Relaxed structures from a DFT study of N on O's site near the interface of amorphous HfO2 on amorphous In3GaZn2O8

They can include metastable forms and reference structures, such as a clean host or a free molecule. Learned potentials proposed many of the starting structures, and made any amorphous part.

A periodic cell (Ga10Hf40In30NO159Zn20, charge +3), relaxed in r2SCAN:
260
Lattice="11 0 0 0 11 0 0 0 26.6804" pbc="T T T"
O 5.194 3.318 0.046
In 1.685 9.271 0.286
O 4.299 5.822 0.359
O 5.025 10.97 0.522
Ga 0.781 4.118 0.702
O 3.436 8.299 0.749
In 9.588 1.847 0.935
O 10.424 5.447 0.875
O 0.291 7.798 1.144
Zn 4.934 1.768 1.166
O 6.993 5.437 1.401
O 7.38 9.677 1.491
Zn 6.897 7.512 1.566
In 9.603 9.399 1.811
O 0.521 2.659 1.865
O 0.668 10.208 1.905
In 1.781 0.97 2.03
Zn 5.709 4.113 1.982
O 1.879 5.037 2.002
In 4.785 9.533 2.015
In 3.601 6.546 2.143
Zn 7.176 0.448 2.274
O 8.757 7.449 2.259
O 9.202 0.412 2.448
In 8.805 5.255 2.358
Ga 0.659 6.448 2.398
O 6.375 2.283 2.455
O 3.485 2.098 2.558
O 9.067 3.202 2.755
O 5.311 7.647 2.825
O 3.057 10.409 2.995
Zn 2.991 3.818 3.281
O 2.027 7.33 3.304
O 4.589 4.981 3.363
O 5.708 10.741 3.589
O 10.53 5.743 3.671
In 1.488 9.246 3.75
Zn 7.589 2.496 3.925
In 10.915 3.515 3.888
Zn 4.12 0.805 3.968
O 10.295 9.172 3.979
O 0.614 1.343 4.109
O 7.889 5.586 4.322
In 9.902 0.199 4.478
In 9.127 7.435 4.503
In 5.772 6.468 4.615
O 7.96 0.711 4.896
O 1.856 3.705 4.905
O 7.176 8.033 5.007
In 6.604 9.927 5.305
O 3.825 6.812 5.634
O 3.336 1.08 5.713
O 7.127 3.134 5.702
O 9.863 3.612 5.702
O 1.836 9.21 5.804
Ga 8.155 4.647 5.906
In 1.408 1.639 5.999
In 2.61 5.21 6.191
O 6.267 5.51 6.447
O 4.738 9.594 6.412
O 10.724 0.181 6.489
O 9.862 7.834 6.46
Ga 3.326 8.362 6.486
Zn 5.541 3.591 6.837
Zn 0.19 9.196 6.821
In 7.723 1.416 6.909
Ga 4.333 0.298 7.017
O 7.514 10.336 7.148
O 5.648 1.563 7.204
O 3.804 4.135 7.473
O 1.031 5.44 7.463
O 8.77 5.215 7.591
In 10.596 3.948 7.684
Ga 9.127 7.015 7.884
O 0.972 2.254 7.957
Zn 6.171 6.485 8.005
O 9.103 2.265 8.206
O 2.837 7.867 8.215
In 10.459 0.576 8.585
O 7.561 7.628 8.73
O 0.493 9.677 8.766
O 6.263 3.758 8.867
N 4.116 0.285 8.954
Zn 1.427 6.577 8.967
In 7.102 9.78 9.069
Zn 5.545 1.791 9.3
O 10.38 7.007 9.254
Zn 2.164 2.339 9.443
In 4.349 4.607 9.444
O 4.681 10.105 9.496
O 2.806 0.394 9.56
In 2.421 9.341 9.609
O 7.125 0.839 9.712
In 8.126 3.61 9.653
O 10.202 4.256 9.82
O 5.31 6.482 9.781
O 9.134 10.059 9.751
O 3.991 2.685 10.057
Ga 10.463 8.783 10.242
O 2.676 5.657 10.289
O 10.652 1.128 10.587
O 1.225 7.929 10.719
Ga 9.878 5.951 10.796
In 7.079 7.117 10.958
O 6.49 9.094 11.024
O 8.078 5.303 11.122
In 8.562 0.604 11.207
O 1.696 2.848 11.3
In 3.841 7.138 11.257
O 9.188 7.713 11.352
O 8.48 2.714 11.586
In 10.611 3.027 11.613
O 3.424 9.152 11.62
Ga 5.081 10.125 11.617
Zn 0.774 0.428 12.131
In 3.722 2.104 12.084
O 10.901 9.706 12.115
O 5.4 0.885 12.203
In 2.034 4.785 12.159
O 10.906 5.239 12.187
O 4.033 4.159 12.289
O 5.51 6.781 12.543
In 1.35 8.303 12.832
Zn 8.079 4.171 12.873
O 8.039 10.693 12.98
In 9.186 8.852 13.15
O 10.663 1.603 13.227
O 2.677 6.617 13.161
O 2.434 0.851 13.277
Ga 5.059 5.176 13.363
O 5.176 9.847 13.624
O 6.437 4.075 13.783
O 10.709 7.476 13.877
O 1.222 3.906 13.97
Zn 5.924 8.082 14.025
O 7.766 7.73 14.068
Hf 6.368 0.4 14.242
Zn 3.34 10.352 14.313
O 9.228 4.516 14.391
Hf 10.966 5.565 14.418
Hf 1.131 2.02 14.742
O 2.238 8.745 14.705
Zn 9.758 0.716 14.773
O 5.168 1.912 15.024
O 4.382 5.341 15.079
O 0.492 10.932 15.325
O 8.068 0.353 15.413
Hf 3.162 7.011 15.425
Zn 8.298 6.738 15.578
O 10.466 2.409 15.746
O 4.922 8.012 15.668
Hf 5.853 3.871 15.777
O 1.494 5.914 15.834
O 5.826 10.753 16.149
O 2.474 2.391 16.189
O 3.086 10.756 16.224
O 7.492 2.746 16.342
O 9.986 5.938 16.255
O 7.025 5.401 16.372
Hf 9.228 3.866 16.467
Hf 1.356 9.727 16.677
Hf 4.347 1.194 16.847
O 7.65 7.932 17.053
Hf 5.828 8.941 17.227
O 4.694 3.366 17.323
O 2.529 7.847 17.29
Hf 7.807 0.901 17.35
O 10.815 8.279 17.359
O 0.139 4.125 17.595
Hf 0.651 6.404 17.679
O 9.513 10.676 17.65
Hf 2.016 3.312 17.901
O 9.238 2.077 18.248
O 8.625 4.633 18.241
O 5.958 1.261 18.311
Hf 9.06 8.8 18.338
Hf 7.082 6.022 18.352
O 5.314 7.385 18.42
O 4.496 9.918 18.508
O 7.247 10.029 18.513
O 1.311 10.667 18.455
O 3.366 1.873 18.656
O 2.205 5.171 18.705
O 0.899 2.132 19.106
Hf 10.503 0.558 19.233
O 5.976 4.809 19.328
Hf 5.244 2.99 19.445
Hf 3.615 8.151 19.384
Hf 10.065 3.67 19.453
O 10.69 5.865 19.507
O 8.358 7.179 19.488
O 1.5 7.707 19.721
O 10.029 9.476 19.993
Hf 5.921 10.714 20.046
Hf 2.526 0.665 20.091
O 6.842 2.433 20.488
Hf 1.546 5.766 20.637
O 4.532 1.042 20.724
O 9.846 1.928 20.701
O 3.634 6.58 20.666
O 2.735 9.697 20.726
O 8.745 4.495 20.763
O 5.106 9.047 20.899
O 0.66 0.173 20.998
O 0.513 3.977 21.03
O 4.308 3.684 21.153
Hf 9.305 6.351 21.156
Hf 0.721 9.064 21.189
O 7.361 10.68 21.381
O 2.318 1.916 21.714
O 0.127 6.971 21.876
Hf 7.479 3.476 21.987
Hf 0.338 2.126 22.079
O 8.026 7.624 22.079
Hf 4.411 5.481 22.228
O 6.422 5.205 22.376
O 2.276 5.598 22.531
Hf 3.937 9.128 22.592
Hf 4.158 2.151 22.672
Hf 8.227 9.532 22.654
O 1.994 8.55 22.81
O 10.245 9.394 22.796
O 4.192 0.03 23.119
O 8.85 5.404 23.11
O 8.919 2.604 23.247
O 6.201 2.341 23.251
O 4.855 7.367 23.267
O 0.633 0.66 23.736
O 4.079 4.048 23.662
O 0.456 3.234 23.801
Hf 7.227 6.622 23.781
Hf 1.399 6.855 23.793
O 8.636 10.91 24.25
O 7.268 8.673 24.253
Hf 9.736 4.164 24.486
O 3.242 1.846 24.596
Hf 7.548 1.679 24.66
Hf 10.521 10.256 24.689
O 10.949 5.898 24.844
O 6.124 0.202 24.944
O 3.739 9.184 24.853
O 5.75 5.798 25.017
O 2.831 6.292 25.041
O 0.588 8.485 25.239
Hf 4.112 0.101 25.266
Hf 1.189 1.897 25.284
O 8.017 3.516 25.442
O 8.393 6.34 25.528
Hf 3.861 4.365 25.634
Hf 4.498 7.406 25.633
Hf 7.276 9.885 26.087
O 10.832 0.576 26.198
O 10.571 3.142 26.171
Hf 10.108 7.103 26.234
O 2.138 3.565 26.258
Zn 6.934 4.862 26.258
O 9.275 9.104 26.26
O 2.368 0.325 26.522
O 7.927 0.96 26.616
O 6.067 8.272 26.58

A periodic cell (Ga10Hf40In30NO159Zn20, charge +4, net moment 1 μB), relaxed in r2SCAN:
260
Lattice="11 0 0 0 11 0 0 0 26.6804" pbc="T T T"
O 5.191 3.333 0.047
In 1.651 9.266 0.293
O 4.272 5.82 0.371
O 5.006 10.967 0.538
Ga 0.747 4.123 0.707
O 3.4 8.295 0.766
In 9.568 1.838 0.935
O 10.383 5.451 0.893
Zn 4.896 1.776 1.125
O 0.23 7.802 1.173
O 6.955 5.434 1.412
O 7.371 9.657 1.496
Zn 6.856 7.507 1.585
In 9.572 9.379 1.827
O 0.475 2.671 1.88
O 0.643 10.207 1.918
In 1.751 0.974 2.005
Zn 5.667 4.105 1.987
O 1.837 5.047 2.01
In 4.747 9.523 2.019
Zn 7.148 0.447 2.224
In 3.566 6.546 2.151
In 8.759 5.25 2.372
Ga 0.611 6.445 2.422
O 8.694 7.443 2.353
O 9.173 0.407 2.457
O 3.437 2.132 2.507
O 6.287 2.251 2.497
O 9.001 3.192 2.768
O 5.278 7.646 2.863
O 3.04 10.438 3.006
Zn 2.931 3.829 3.274
O 1.989 7.328 3.318
O 4.549 4.97 3.375
O 5.703 10.704 3.6
O 10.479 5.719 3.695
In 1.47 9.253 3.742
Zn 4.168 0.869 3.873
Zn 7.538 2.464 3.932
In 10.853 3.506 3.892
O 10.27 9.161 4.002
O 0.576 1.347 4.088
O 7.805 5.549 4.355
In 9.883 0.186 4.475
In 9.086 7.417 4.537
In 5.733 6.418 4.627
O 7.933 0.676 4.905
O 1.822 3.717 4.924
O 7.13 7.963 5.155
In 6.565 9.879 5.312
O 3.427 1.243 5.632
O 6.965 3.057 5.739
O 9.71 3.552 5.681
O 3.816 6.766 5.657
O 1.858 9.232 5.797
In 1.441 1.631 5.926
Ga 8.011 4.584 5.921
In 2.653 5.146 6.258
O 10.756 0.175 6.487
O 6.149 5.394 6.506
O 9.904 7.814 6.462
Ga 3.316 8.341 6.472
O 4.704 9.623 6.499
Zn 0.215 9.201 6.829
In 7.696 1.397 6.872
Ga 4.271 0.345 6.955
Zn 5.427 3.534 7.009
O 7.46 10.339 7.17
O 5.587 1.49 7.449
O 1.011 5.484 7.414
In 10.563 4.001 7.572
O 8.729 5.182 7.591
O 0.899 2.403 7.782
O 3.643 4.032 7.77
Ga 9.249 6.959 7.895
Zn 6.223 6.413 8.045
O 2.917 7.805 8.202
O 8.97 2.139 8.309
O 3.104 0.046 8.437
In 10.583 0.642 8.564
O 7.671 7.511 8.718
O 0.548 9.667 8.78
Zn 1.529 6.528 8.949
O 6.319 3.68 8.957
In 7.313 9.587 9.043
Zn 2.302 2.903 9.096
N 2.345 0.862 9.294
O 10.521 7.021 9.263
Zn 5.754 1.762 9.401
In 8.231 3.711 9.629
In 2.511 9.3 9.562
O 9.208 10.115 9.727
O 10.275 4.295 9.758
In 4.503 4.525 9.785
O 5.437 6.404 9.831
O 4.121 2.477 10.015
O 6.667 0.327 10.154
O 2.774 5.735 10.297
Ga 10.552 8.825 10.266
O 2.392 0.329 10.494
O 10.617 1.172 10.557
Ga 9.971 5.977 10.802
O 1.368 8.028 10.824
O 6.632 8.955 10.964
O 1.769 3.059 11.076
In 7.145 7.016 11.069
O 3.957 9.294 11.121
In 8.607 0.6 11.201
O 8.193 5.269 11.17
In 3.94 7.245 11.261
O 9.277 7.717 11.324
O 8.499 2.688 11.515
In 10.699 3.043 11.558
Ga 5.531 10.286 11.627
Zn 0.824 0.42 12.024
In 3.648 2.038 11.997
O 4.143 4.166 12.111
O 10.866 9.728 12.13
In 2.105 4.857 12.157
O 10.966 5.25 12.183
O 5.43 1.018 12.405
O 5.543 6.751 12.573
Zn 8.103 4.053 12.894
In 1.274 8.292 12.911
O 7.968 10.66 12.927
O 2.748 6.689 13.135
In 9.152 8.853 13.136
O 10.738 1.616 13.171
O 2.457 0.879 13.309
Ga 5.09 5.125 13.341
O 5.244 9.848 13.591
O 6.455 4.034 13.803
O 1.302 3.905 13.925
O 10.666 7.446 13.901
O 7.774 7.659 14.014
Zn 5.943 8.08 14.041
Hf 6.369 0.455 14.29
Zn 3.403 10.375 14.301
O 9.249 4.468 14.381
Hf 10.971 5.524 14.414
Hf 1.192 2.018 14.729
O 2.277 8.768 14.676
Zn 9.815 0.75 14.761
O 4.362 5.31 15.029
O 5.158 1.929 15.115
O 0.523 10.939 15.318
O 8.112 0.407 15.378
Hf 3.183 7.014 15.409
Zn 8.298 6.727 15.579
O 10.512 2.431 15.712
O 4.935 8.011 15.67
Hf 5.836 3.873 15.81
O 1.5 5.924 15.804
O 2.487 2.387 16.212
O 9.987 5.914 16.241
O 3.118 10.743 16.214
O 5.867 10.759 16.174
O 7.492 2.757 16.352
O 6.995 5.422 16.38
Hf 9.246 3.845 16.475
Hf 1.377 9.734 16.685
Hf 4.346 1.186 16.892
O 7.662 7.946 17.034
Hf 5.839 8.943 17.24
Hf 7.814 0.9 17.34
O 2.53 7.856 17.264
O 10.822 8.28 17.348
O 4.678 3.402 17.367
O 0.155 4.128 17.596
O 9.515 10.683 17.643
Hf 0.656 6.403 17.665
Hf 2.035 3.32 17.917
O 9.257 2.09 18.219
O 8.631 4.641 18.234
O 5.972 1.273 18.326
Hf 9.071 8.803 18.333
Hf 7.085 6.022 18.362
O 5.32 7.393 18.43
O 4.5 9.935 18.511
O 7.253 10.03 18.522
O 1.323 10.676 18.452
O 3.374 1.877 18.681
O 2.207 5.193 18.7
O 0.909 2.138 19.115
Hf 10.51 0.567 19.227
O 5.997 4.818 19.365
Hf 3.623 8.163 19.401
Hf 5.251 3 19.467
Hf 10.069 3.681 19.453
O 10.691 5.878 19.5
O 8.359 7.19 19.487
O 1.507 7.722 19.722
O 10.04 9.486 19.983
Hf 2.527 0.673 20.111
Hf 5.927 10.726 20.055
O 6.846 2.429 20.505
Hf 1.542 5.779 20.633
O 4.534 1.044 20.744
O 9.842 1.937 20.689
O 3.634 6.588 20.671
O 2.732 9.705 20.739
O 8.742 4.502 20.763
O 5.099 9.054 20.904
O 0.654 0.181 21
O 0.51 3.986 21.029
O 4.3 3.686 21.163
Hf 9.299 6.358 21.155
Hf 0.716 9.071 21.192
O 7.358 10.681 21.397
O 2.312 1.922 21.731
O 0.119 6.979 21.874
Hf 7.482 3.482 21.996
Hf 0.329 2.132 22.078
O 8.016 7.621 22.087
Hf 4.402 5.484 22.233
O 6.41 5.202 22.39
O 2.267 5.603 22.53
Hf 3.927 9.13 22.599
Hf 4.152 2.155 22.686
Hf 8.212 9.527 22.668
O 1.983 8.553 22.819
O 10.229 9.398 22.801
O 4.174 0.032 23.134
O 8.838 5.398 23.113
O 6.194 2.345 23.262
O 8.911 2.597 23.255
O 4.841 7.366 23.276
O 0.617 0.661 23.741
O 4.063 4.051 23.67
O 0.446 3.236 23.805
Hf 7.212 6.614 23.786
Hf 1.387 6.854 23.791
O 7.247 8.664 24.267
O 8.617 10.902 24.273
Hf 9.721 4.161 24.49
O 3.232 1.851 24.616
Hf 7.53 1.676 24.668
Hf 10.509 10.257 24.692
O 10.939 5.893 24.847
O 3.722 9.178 24.863
O 6.106 0.198 24.958
O 5.734 5.801 25.03
O 2.813 6.285 25.047
O 0.572 8.482 25.249
Hf 4.094 0.095 25.272
Hf 1.173 1.901 25.284
O 8.004 3.509 25.452
O 8.379 6.331 25.535
Hf 3.833 4.365 25.639
Hf 4.479 7.399 25.636
Hf 7.259 9.87 26.089
O 10.815 0.578 26.206
O 10.554 3.143 26.176
Hf 10.092 7.096 26.228
O 2.118 3.561 26.28
Zn 6.91 4.849 26.265
O 9.257 9.092 26.27
O 2.346 0.317 26.529
O 7.891 0.957 26.643
O 6.033 8.273 26.602

A periodic cell (Ga10Hf40In30NO159Zn20, charge +5), relaxed in r2SCAN:
260
Lattice="11 0 0 0 11 0 0 0 26.6804" pbc="T T T"
O 5.202 3.339 0.039
In 1.654 9.26 0.289
O 4.272 5.817 0.381
O 5.011 10.967 0.538
Ga 0.753 4.118 0.713
O 3.399 8.289 0.776
In 9.576 1.833 0.926
O 10.391 5.447 0.903
Zn 4.893 1.782 1.1
O 0.233 7.799 1.181
O 6.954 5.427 1.419
O 7.375 9.643 1.501
Zn 6.86 7.496 1.588
In 9.575 9.369 1.825
O 0.477 2.665 1.887
O 0.644 10.206 1.916
In 1.759 0.97 1.982
Zn 5.657 4.104 1.987
O 1.839 5.042 2.025
In 4.758 9.514 2.011
Zn 7.149 0.456 2.171
In 3.566 6.544 2.16
O 9.175 0.4 2.445
In 8.762 5.233 2.367
Ga 0.613 6.44 2.429
O 8.7 7.43 2.361
O 3.433 2.145 2.484
O 6.264 2.244 2.503
O 9.002 3.178 2.776
O 5.284 7.641 2.88
O 3.051 10.444 2.994
Zn 2.926 3.826 3.282
O 1.988 7.324 3.337
O 4.546 4.964 3.388
O 5.714 10.698 3.592
O 10.485 5.701 3.704
In 1.48 9.259 3.725
Zn 4.193 0.889 3.82
Zn 7.532 2.45 3.919
In 10.86 3.49 3.892
O 10.28 9.153 4.012
O 0.59 1.337 4.095
In 9.889 0.185 4.449
O 7.813 5.523 4.359
In 9.11 7.39 4.53
In 5.744 6.398 4.625
O 7.938 0.662 4.894
O 1.826 3.695 4.953
O 7.159 7.926 5.182
In 6.615 9.847 5.261
O 3.444 1.259 5.598
O 6.968 3.043 5.739
O 9.723 3.508 5.695
O 3.814 6.747 5.669
O 1.872 9.277 5.795
In 1.444 1.599 5.935
Ga 8.024 4.561 5.919
In 2.664 5.127 6.267
Ga 3.313 8.337 6.444
O 10.717 0.169 6.486
O 6.144 5.374 6.513
O 9.947 7.762 6.456
O 4.734 9.589 6.459
Ga 4.375 0.334 6.82
Zn 0.196 9.206 6.782
In 7.713 1.389 6.85
Zn 5.442 3.532 7.027
O 7.449 10.337 7.159
O 5.602 1.487 7.466
O 1.052 5.354 7.497
In 10.554 3.918 7.591
O 8.736 5.149 7.595
O 3.647 4.021 7.816
O 0.913 2.287 7.852
Ga 9.253 6.93 7.883
Zn 6.234 6.412 8.037
O 2.886 7.81 8.177
O 8.963 2.135 8.318
O 3.187 0.039 8.365
In 10.503 0.605 8.578
O 7.687 7.506 8.706
O 0.524 9.684 8.759
O 6.317 3.668 8.973
Zn 1.521 6.508 8.96
In 7.28 9.578 9.024
Zn 2.281 3.06 9.071
N 2.691 0.943 9.174
O 10.51 7.008 9.266
Zn 5.803 1.764 9.421
In 2.442 9.271 9.54
In 8.23 3.72 9.64
O 9.178 10.101 9.74
O 10.279 4.276 9.763
In 4.522 4.519 9.829
O 5.46 6.386 9.827
O 4.163 2.429 10.083
O 6.679 0.311 10.18
O 2.268 0.431 10.206
O 2.814 5.799 10.303
Ga 10.518 8.814 10.269
O 10.65 1.125 10.597
Ga 9.968 5.973 10.806
O 1.295 8.039 10.814
O 6.411 8.888 10.839
O 1.796 3.114 11.027
In 7.167 7.027 11.065
O 3.831 9.408 11.139
In 8.611 0.595 11.236
O 8.201 5.267 11.174
In 4.016 7.331 11.233
O 9.248 7.726 11.333
O 8.511 2.681 11.509
In 10.727 3.038 11.547
Ga 5.523 10.312 11.63
In 3.689 2.117 12.088
O 4.154 4.209 12.11
In 2.112 4.918 12.14
Zn 0.739 0.407 12.182
O 10.973 5.257 12.179
O 10.841 9.718 12.166
O 5.439 1.041 12.423
O 5.566 6.783 12.567
Zn 8.112 4.033 12.904
In 1.28 8.283 12.908
O 7.89 10.583 12.884
O 2.787 6.731 13.11
O 2.428 0.885 13.248
O 10.687 1.673 13.212
In 9.157 8.84 13.181
Ga 5.106 5.172 13.348
O 5.218 9.85 13.572
O 6.449 4.044 13.787
O 1.33 3.912 13.896
O 10.672 7.43 13.898
O 7.767 7.645 14.026
Zn 5.947 8.1 14.057
Hf 6.358 0.453 14.298
Zn 3.391 10.37 14.298
O 9.255 4.455 14.386
Hf 10.971 5.513 14.422
Hf 1.197 2.046 14.747
O 2.26 8.775 14.678
Zn 9.83 0.774 14.85
O 4.365 5.327 15.028
O 5.138 1.932 15.1
O 0.543 10.959 15.296
O 8.109 0.4 15.358
Hf 3.177 7.028 15.417
Zn 8.293 6.725 15.596
O 10.543 2.457 15.747
O 4.926 8.03 15.671
Hf 5.835 3.876 15.803
O 1.5 5.924 15.804
O 2.494 2.417 16.215
O 9.983 5.915 16.243
O 3.11 10.764 16.198
O 5.861 10.767 16.173
O 7.489 2.748 16.33
O 6.998 5.414 16.385
Hf 9.231 3.855 16.494
Hf 1.376 9.737 16.69
Hf 4.342 1.197 16.899
O 7.654 7.951 17.036
Hf 7.805 0.901 17.339
O 2.523 7.875 17.258
O 10.818 8.287 17.341
Hf 5.832 8.95 17.251
O 4.698 3.401 17.365
O 0.146 4.144 17.611
O 9.513 10.69 17.629
Hf 0.65 6.409 17.675
Hf 2.022 3.332 17.93
O 9.243 2.097 18.214
O 8.62 4.648 18.243
O 5.971 1.277 18.326
Hf 9.066 8.808 18.333
Hf 7.072 6.03 18.372
O 5.311 7.397 18.429
O 1.32 10.684 18.445
O 4.493 9.947 18.509
O 7.251 10.037 18.521
O 3.369 1.888 18.681
O 2.205 5.203 18.701
O 0.9 2.14 19.114
Hf 10.503 0.571 19.228
O 5.989 4.828 19.38
Hf 3.618 8.172 19.413
Hf 5.251 3.006 19.473
Hf 10.062 3.687 19.463
O 10.685 5.887 19.504
O 8.352 7.197 19.489
O 1.503 7.727 19.718
O 10.038 9.495 19.976
Hf 2.524 0.678 20.113
Hf 5.924 10.732 20.062
O 6.843 2.429 20.508
Hf 1.538 5.786 20.64
O 4.529 1.048 20.744
O 9.836 1.94 20.687
O 3.627 6.595 20.677
O 2.725 9.71 20.741
O 8.736 4.507 20.768
O 5.091 9.057 20.901
O 0.649 0.185 20.997
O 0.508 3.989 21.027
O 4.295 3.687 21.166
Hf 9.293 6.363 21.161
Hf 0.711 9.075 21.195
O 7.352 10.681 21.403
O 2.307 1.923 21.733
O 0.117 6.982 21.876
Hf 7.479 3.481 22.002
Hf 0.324 2.132 22.08
O 8.009 7.622 22.093
Hf 4.4 5.485 22.235
O 6.408 5.199 22.399
O 2.265 5.604 22.534
Hf 3.922 9.128 22.604
Hf 4.149 2.157 22.689
Hf 8.204 9.528 22.677
O 1.978 8.554 22.82
O 10.222 9.401 22.799
O 4.174 0.03 23.135
O 8.838 5.398 23.118
O 6.193 2.344 23.268
O 8.909 2.596 23.26
O 4.836 7.365 23.279
O 0.615 0.66 23.738
O 4.061 4.053 23.672
O 0.445 3.236 23.806
Hf 7.212 6.609 23.793
Hf 1.387 6.854 23.796
O 7.244 8.658 24.277
O 8.614 10.899 24.284
Hf 9.719 4.16 24.494
O 3.233 1.851 24.617
Hf 7.527 1.674 24.672
Hf 10.51 10.255 24.691
O 10.94 5.89 24.851
O 3.717 9.175 24.868
O 6.107 0.192 24.959
O 5.733 5.802 25.037
O 2.811 6.282 25.055
Hf 4.095 0.092 25.269
Hf 1.174 1.902 25.279
O 0.571 8.479 25.25
O 8.009 3.501 25.464
O 8.38 6.323 25.544
Hf 3.831 4.367 25.639
Hf 4.477 7.396 25.64
Hf 7.259 9.86 26.089
O 10.817 0.578 26.205
O 10.56 3.143 26.18
Hf 10.093 7.09 26.231
O 2.123 3.554 26.289
Zn 6.905 4.839 26.269
O 9.258 9.086 26.273
O 2.348 0.313 26.528
O 6.025 8.273 26.615
O 7.881 0.953 26.659
